Computed values

[r2SCAN+rVV10 on rev-vdW-DF2 geometries] (2×1) phase of H on Si(100) with all dimers doubly occupied (one H per dimer atom), ordered monolayer of the alkene C13H26 (Si-H* + R-CH=CH2 → Si-CH2CH2R*, R = undecyl), grafting density 3.38 molecules/nm², 2 per simulation cell (remark: not checked against measurements): average reaction energy per adsorbate (uncoated surface and gas as reference, negative = favourable) = -2.38 eV
[optB88-vdW on rev-vdW-DF2 geometries] bare α-Al2O3(0001), ordered monolayer of the thiol C6HF5S (R-SH → RS* + H*, R = pentafluorophenyl, H* on a surface anion), 2.04 molecules per nm², 2 per cell (remark: not checked against measurements; a surface atom has sunk, which raises the work function, and another form may be as low): average reaction energy per adsorbate (uncoated surface and gas as reference, negative = favourable) = -2.39 eV
[rev-vdW-DF2] clean W(110), ordered monolayer of the carboxylic acid C12H24O2 (R-COOH → RCOO* + ½ H2, R = undecyl), grafting density 4.72 molecules/nm², 1 per simulation cell (remark: not checked against measurements): average reaction energy per adsorbate (uncoated surface and gas as reference, negative = favourable) = -3.01 eV, grafting energy per unit area from the vapour onto the ungrafted surface (negative = favourable) = -14.2 eV/nm², work function Φ of the uncoated substrate = 5.07 eV
[r2SCAN+rVV10 on rev-vdW-DF2 geometries] clean Ru(0001), ordered monolayer of the sulfonic acid C18H38O3S (R-SO3H → RSO3* + ½ H2, R = octadecyl), grafting density 3.17 molecules/nm², 1 per simulation cell (remark: not checked against measurements): average reaction energy per adsorbate (uncoated surface and gas as reference, negative = favourable) = -3.48 eV, work function Φ of the uncoated substrate = 5.16 eV
[rev-vdW-DF2] clean Co(0001), ordered monolayer of the carboxylic acid C9H18O2 (R-COOH → RCOO* + ½ H2, R = octyl), grafting density 5.44 molecules/nm², 2 per simulation cell (remark: not checked against measurements): average reaction energy per adsorbate (uncoated surface and gas as reference, negative = favourable) = -1.59 eV, grafting energy per unit area from the vapour onto the ungrafted surface (negative = favourable) = -8.6 eV/nm², work function Φ of the uncoated substrate = 5.23 eV
[optB88-vdW on rev-vdW-DF2 geometries] unmodified HfO₂(001) in the monoclinic phase, ordered monolayer of the phosphonic acid C12H27O3P (R-PO(OH)2 → RPO3H* + H*, R = dodecyl, H* on a surface anion), grafting density 2.53 molecules/nm², 2 per simulation cell (remark: not checked against measurements; protons moved, so the layer isn't quite the equation's product; includes a rearrangement of the surface): average reaction energy per adsorbate (uncoated surface and gas as reference, negative = favourable) = -5.04 eV
[BEEF-vdW on rev-vdW-DF2 geometries] bare Cu(111), ordered monolayer of the phosphonic acid C12H11O3P (R-PO(OH)2 → RPO3H* + ½ H2, R = biphenyl-4-yl), 3.64 molecules per nm², 1 per cell (remark: not checked against measurements): average reaction energy per adsorbate (uncoated surface and gas as reference, negative = favourable) = -1.40 eV, work function Φ of the uncoated substrate = 4.99 eV
[optB88-vdW on rev-vdW-DF2 geometries] clean anatase TiO₂(101) surface, ordered monolayer of the alcohol C12H26O (R-OH → RO* + H*, R = dodecyl, H* on a surface anion), grafting density 5.17 molecules/nm², 2 per simulation cell (remark: not checked against measurements; protons moved, so the layer isn't quite the equation's product): average reaction energy per adsorbate (uncoated surface and gas as reference, negative = favourable) = -2.40 eV
[r2SCAN+rVV10 on rev-vdW-DF2 geometries] clean Ta(110), ordered monolayer of the phosphonic acid C18H39O3P (R-PO(OH)2 → RPO3H* + ½ H2, R = octadecyl), grafting density 5.21 molecules/nm², 2 per simulation cell (remark: not checked against measurements): average reaction energy per adsorbate (uncoated surface and gas as reference, negative = favourable) = -4.65 eV, work function Φ of the uncoated substrate = 5.00 eV
[r2SCAN+rVV10 on rev-vdW-DF2 geometries] pristine (111) face of Cu₂O, ordered monolayer of the sulfonic acid C4H10O3S (R-SO3H → RSO3* + H*, R = butyl, H* on a surface anion), grafting density 3.23 molecules/nm², 1 per simulation cell (remark: not checked against measurements; a non-stoichiometric surface may be more stable; includes a rearrangement of the surface): average reaction energy per adsorbate (uncoated surface and gas as reference, negative = favourable) = -2.54 eV
[BEEF-vdW on rev-vdW-DF2 geometries] unmodified ZrO₂(-111) in the monoclinic phase, ordered monolayer of the thiol C12H10S (R-SH → RS* + H*, R = biphenyl-4-yl, H* on a surface anion), grafting density 4.51 molecules/nm², 2 per simulation cell (remark: not checked against measurements; protons moved, so the layer isn't quite the equation's product): average reaction energy per adsorbate (uncoated surface and gas as reference, negative = favourable) = -1.02 eV
[optB88-vdW on rev-vdW-DF2 geometries] clean Mo(110), ordered monolayer of the amine C18H39N (R-NH2 → RNH2*, R = octadecyl), grafting density 4.77 molecules/nm², 1 per simulation cell (remark: not checked against measurements): average reaction energy per adsorbate (uncoated surface and gas as reference, negative = favourable) = -3.11 eV
[BEEF-vdW on rev-vdW-DF2 geometries] clean Ag(111), ordered monolayer of the phosphonic acid C10H6F17O3P (R-PO(OH)2 → RPO3H* + ½ H2, R = 1H,1H,2H,2H-perfluorodecyl), grafting density 2.32 molecules/nm², 1 per simulation cell (remark: not checked against measurements): average reaction energy per adsorbate (uncoated surface and gas as reference, negative = favourable) = -1.52 eV, work function Φ of the uncoated substrate = 4.65 eV
[BEEF-vdW on rev-vdW-DF2 geometries] unmodified WO₃(001) in the monoclinic phase, ordered monolayer of the amine C6H7N (R-NH2 → RNH2*, R = phenyl), grafting density 3.69 molecules/nm², 2 per simulation cell (remark: not checked against measurements): average reaction energy per adsorbate (uncoated surface and gas as reference, negative = favourable) = -0.97 eV
[optB88-vdW on rev-vdW-DF2 geometries] bare TiN(100), ordered monolayer of the sulfonic acid C12H26O3S (R-SO3H → RSO3* + ½ H2, R = dodecyl), 3.2 molecules per nm², 2 per cell (remark: not checked against measurements): average reaction energy per adsorbate (uncoated surface and gas as reference, negative = favourable) = -4.20 eV
[BEEF-vdW on rev-vdW-DF2 geometries] α-quartz SiO₂(0001) with a surface concentration of geminal silanols of 9.7 × 10¹⁴ cm⁻², ordered monolayer of the aminosilane C15H35NSi (O-H* + R-SiMe2(NMe2) → O-SiMe2R* + HNMe2, R = undecyl), grafting density 1.95 molecules/nm², 2 per simulation cell (remark: not checked against measurements): average reaction energy per adsorbate (uncoated surface and gas as reference, negative = favourable) = -1.22 eV